Calculated properties

polar orthorhombic (Pca21) ZrO2 with Ge on 6.25% of the cation sites, (111) film at -2% biaxial strain, one quasi-random Zr30Ge2O64 cell, uniform polarization reversal through the tetragonal structure by LDA (remark: the same calculation in r2SCAN+rVV10 missed its lab check; real films switch at far lower fields) => intrinsic coercive field from the maximum slope of the switching path, forward 11.8 MV/cm, theoretical intrinsic coercivity from the steepest slope of the polarization-reversal path, backward 13.7 MV/cm
wurtzite Al₀.₈₃Sc₀.₁₇N doped with 4.17% Lu on the cation sites, stress-free, one quasi-random Al38Sc8Lu2N48 cell, uniform polarization reversal through the layered hexagonal structure by LDA (remark: the same calculation in r2SCAN+rVV10 missed its lab check; real films switch at far lower fields) => intrinsic coercive field from the maximum slope of the switching path, forward 16.6 MV/cm, theoretical intrinsic coercivity from the steepest slope of the polarization-reversal path, backward 16.5 MV/cm
polar orthorhombic ZrO₂ (space group 29) with cation-site Mg at 3.12% and compensating O vacancies on 1.56% of the O sublattice, (111) film at +3% biaxial strain, one quasi-random Zr31MgO63 cell, uniform polarization reversal with the polar and spacer layers swapping roles by LDA (remark: the same calculation in r2SCAN+rVV10 missed its lab check; the polar phase is strongly distorted; real films switch at far lower fields) => intrinsic coercive field from the maximum slope of the switching path, forward 8.0 MV/cm, theoretical intrinsic coercivity from the steepest slope of the polarization-reversal path, backward 3.7 MV/cm
Pca21-phase HfO₂ doped with 6.25% Al and 3.12% Ce (cation-site basis) and containing 1.56% compensating O vacancies (O-site basis), stress-free, one quasi-random Hf29Al2CeO63 cell, uniform polarization reversal with oxygen crossing the cation planes, through Pbcm by LDA (remark: the same calculation in r2SCAN+rVV10 missed its lab check; includes an atom's hop to another site; real films switch at far lower fields) => intrinsic coercive field from the maximum slope of the switching path, forward 16.7 MV/cm, theoretical intrinsic coercivity from the steepest slope of the polarization-reversal path, backward 15.8 MV/cm
wurtzite Al0.67Sc0.33N with B on 8.33% of the cation sites, (0001) film at 0% biaxial strain, one quasi-random Al28Sc16B4N48 cell, uniform polarization reversal through the layered hexagonal structure by LDA (remark: the same calculation in r2SCAN+rVV10 missed its lab check; real films switch at far lower fields) => intrinsic coercive field from the maximum slope of the switching path, forward 17.7 MV/cm, theoretical intrinsic coercivity from the steepest slope of the polarization-reversal path, backward 22.5 MV/cm
polar orthorhombic (Pca21) Hf0.5Zr0.5O2 with Al on 6.25% of the cation sites and compensating vacancies on 1.56% of the O sites, (001) film at +2% biaxial strain, one quasi-random Hf15Zr15Al2O63 cell, uniform polarization reversal with oxygen crossing the cation planes, through Pbcm by PBEsol (remark: the same calculation in r2SCAN+rVV10 missed its lab check; real films switch at far lower fields) => intrinsic coercive field from the maximum slope of the switching path, forward 18.2 MV/cm, theoretical intrinsic coercivity from the steepest slope of the polarization-reversal path, backward 15.7 MV/cm
polar orthorhombic (space group No. 29) HfO₂ with Zr on 50% of cation sites, the dopants arranged to fill adjacent cation planes normal to c in turn, stress-free, Hf16Zr16O64 cell, uniform polarization reversal with oxygen crossing the cation planes, through Pbcm by r²SCAN (remark: the same calculation in r2SCAN+rVV10 missed its lab check; real films switch at far lower fields) => intrinsic coercive field from the maximum slope of the switching path, forward 16.5 MV/cm, theoretical intrinsic coercivity from the steepest slope of the polarization-reversal path, backward 16.5 MV/cm
Pca21-phase Hf₀.₅Zr₀.₅O₂ doped with 3.12% La and 3.12% Ga (cation-site basis) and containing 1.56% compensating O vacancies (O-site basis), stress-free, one quasi-random Hf15Zr15LaGaO63 cell, uniform polarization reversal through the tetragonal structure by r²SCAN (remark: the same calculation in r2SCAN+rVV10 missed its lab check; the tetragonal structure is distorted; real films switch at far lower fields) => intrinsic coercive field from the maximum slope of the switching path, forward 16.4 MV/cm, theoretical intrinsic coercivity from the steepest slope of the polarization-reversal path, backward 10.1 MV/cm